DFT results

- interstitial F at the asymmetric 52.2° grain boundary (3 -4 0)/(2 -11 10) (Σ75) in fcc Cu, site ranked 1 of 62 from the most stable by a learned potential, 1.04 solute atoms per nm²: RPBE (remark: not checked against measurements) energy of segregation from the most favorable bulk Cu site (negative for exothermic segregation) -1.10 eV